First-principles data

## Cs<sub>3</sub>At<sub>2</sub>IBr<sub>3</sub>Cl<sub>3</sub> (space group Cm, no. 8)
AM05 results
computed smallest valence-to-conduction band gap at the same k-point: 1.920 eV

## MgCuP (space group F-43m, no. 216)
OFR2 results
V/N: 16.0 Å³/atom

## Pb<sub>3</sub>CdSnTe<sub>5</sub> (space group R3m, no. 160)
DFT-r2SCAN results
Debye temperature (elastic): 159.4 K

## Cu<sub>2</sub>TlAlSe<sub>4</sub> (space group I-42m, no. 121)
DFT-PBEsol results
polycrystalline shear modulus in the Voigt-Reuss-Hill approximation: 22.87 GPa
polycrystalline Young's modulus (Hill): 61.26 GPa
elastic constant C<sub>11</sub>: 81.98 GPa
elastic constant C<sub>12</sub>: 53.45 GPa
elastic constant C<sub>13</sub>: 54.95 GPa
elastic constant C<sub>33</sub>: 81.40 GPa

## Cu<sub>2</sub>ZnSnSe<sub>2</sub>S<sub>2</sub> (space group P-42<sub>1</sub>m, no. 113), 2/2 superlattice
PET-OMAD-S (machine-learned potential) results
polycrystalline shear modulus in the Voigt-Reuss-Hill approximation: 25.79 GPa
polycrystalline Young's modulus (Hill): 68.82 GPa
ν<sub>VRH</sub>: 0.334
v<sub>L</sub> (polycrystal): 4.426 km/s
v<sub>t</sub> (polycrystal): 2.210 km/s
Debye temperature (elastic): 267.7 K

## Sr<sub>2</sub>ZnSbBi (space group Pmmn, no. 59)
DFT-r2SCAN results
V/N: 33.1 Å³/atom

## NaBiSe<sub>2</sub> (space group R-3m, no. 166)
PBEsol on HSE06 bands + spin-orbit coupling results
300 K electron mobility averaged over x, y and z: 129.3 cm² V⁻¹ s⁻¹
basal-plane electron mobility at 300 K: 165.0 cm² V⁻¹ s⁻¹
μ<sub>e</sub> along c at 300 K: 58.08 cm² V⁻¹ s⁻¹

## W<sub>3</sub>MoS<sub>2</sub>Se<sub>6</sub> (space group P3m1, no. 156), +1.5% (0001) biaxial strain
rVV10 results
lowest zone-center optical phonon frequency (negative if imaginary): 15.23 1/cm

## Cu<sub>2</sub>MnTiS<sub>2</sub>Se<sub>2</sub> (space group Fmm2, no. 42)
MS0 results
remark: not the ground state
magnetic moment: 0.62 μ_B/atom

## TiZr<sub>2</sub>N (space group Immm, no. 71), using the HfZr<sub>2</sub>N cell parameters
DFT-HSE06 results
remark: without LO-TO splitting
maximum zone-center phonon frequency (no LO-TO splitting): 560 1/cm

## Ca<sub>4</sub>Zn<sub>2</sub>SbAsBi<sub>2</sub> (space group Cm, no. 8)
DFT-HSE06 results
computed electronic band gap: 0.74 eV

## wurtzite-stannite MgCu<sub>2</sub>SiSe<sub>4</sub>, +2.4% axial strain along [010] at fixed cross-section
r2SCAN+D3(BJ)-ATM results
E<sub>strain</sub>: 3.788 meV per atom
stress along the uniaxial loading direction (positive for tension): 2.298 GPa

## Cu<sub>2</sub>NiAl<sub>3</sub> (space group P4/mmm, no. 123)
DFT-PBEsol results
lowest zone-center optical phonon frequency (negative if imaginary): 121.8 1/cm
phonon-limited in-plane resistivity ρ<sub>ab</sub> at 300 K: 7.712 μΩ·cm
c-axis electron-phonon resistivity at 300 K: 8.611 μΩ·cm
λ<sub>e</sub>-ph: 0.299
electronic MFP λ<sub>e</sub> (T = 300 K): 19.12 nm

## NbRuPtAl (space group I-4m2)
DFT (LDA) results
electronic density of states near the Fermi level (within about 0.2 eV): 0.388 states/eV per atom
average v<sub>F</sub>: 3.232 10⁵ m/s

## Ga4AlPAs4 (space group R3m)
DFT-r2SCAN results
remark: without LO-TO splitting
maximum zone-center phonon frequency (no LO-TO splitting): 437 1/cm

## CsO<sub>4</sub>I (space group F-43m, no. 216)
PBEsol+D3(BJ) results
conduction-band effective mass: 0.54 m_0